r2SCAN predicts that S on the Al sublattice at the Σ5 (210)[001] symmetric tilt GB of Cu3Au-type Al₃Sc (segregation site: most open Al, boundary area per solute atom = 1.12 nm²) (remark: not checked against measurements) has a ΔE_seg from a substitutional site in bulk Al₃Sc (negative = attractive) of -0.96 eV.
r2SCAN gives Cl_Sc substitutional defect at the coincidence-site interface of Al₃Sc(111) and TiN(111), the latter N-terminated (on the highest-compression Sc site, 1 solute per 0.87 nm², 1:4 surface-cell ratio, 0° in-plane rotation, TiN under -3.4% and -3.4% strain) (remark: not checked against measurements; an idealized interface, with no sites tried inside the TiN; the solute relaxes over 1 Å off that site) a ΔE_seg from a substitutional site in bulk Al₃Sc (negative = attractive) of 0.01 eV.
PBEsol gives Al-site Si at the commensurate Al₃Sc(111)/TaN(0001) heterointerface, with TaN in the WC structure type and N-terminated (1 solute per 0.87 nm², 1:4 surface unit cell match, twist angle 0°, TaN strain -1.6% and -1.6%) (remark: not checked against measurements; an idealized interface, with no sites tried inside the TaN) an energy change on moving the solute from a substitutional site in bulk Al₃Sc to the most stable segregation site of -0.10 eV.